Calculated properties

At the DFT (r2SCAN) level, MgMoB3 (Cmcm) (no spin) shows an E_form of -0.3 eV atom⁻¹.